Calculated properties

With PBE, we obtain for the (11-20) surface of rhombohedral LaGaO3 (space group R-3c) (8.4 Å film) a surface energy γ of 0.88 J/m^2. With PBEsol, we obtain for a neutral germanium self-interstitial (Geᵢ) in Ge₅Si₃ (space group R3m, rhombohedral) (supercell size: 32 atoms) a computed energy gap between occupied and unoccupied states of 0.000 eV. With PBEsol, we obtain for tin at the titanium position (SnTi) in Ti₂AlN MAX phase (1-in-16 replacement) a density of states N(E) averaged over approximately E_F ± 0.4 eV of 0.434 states/eV per atom. Calculations on a (11-20)-oriented surface of strontium indium phosphide SrIn₂P₂ (space group P6₃/mmc, hexagonal) (film thickness 4.1 Å) with PBE yield an E_vac − E_VBM of 3.33 eV. With PBEsol, we obtain for a neutral vacancy on the oxygen sublattice (VO) (site 3 of 3) in hafnium tin oxide HfSn₃O₈ (space group C2/m, monoclinic) (supercell size: 36 atoms) an average outward displacement of the defect's nearest neighbors of -0.062 Å and a greatest distance moved by any host atom of 0.313 Å. Calculations on a (110)-oriented surface of Ti-Mo compound TiMo₄ (space group I4/m, tetragonal) (film thickness 15.0 Å) with PBE yield a surface energy γ of 3.10 J/m^2. With PET-OMat-S+D3(BJ) (machine-learned potential), we obtain for Sb₆Se₂Te₇ (space group C2/m, monoclinic) a lowest zone-centre optic mode frequency (negative when imaginary) of 52.00 cm⁻¹. Calculations on a (010)-oriented Ge₂N₂O surface (space group Cmc2₁, orthorhombic) (film thickness 11.7 Å) with PBE yield an E_vac − E_VBM of 6.62 eV.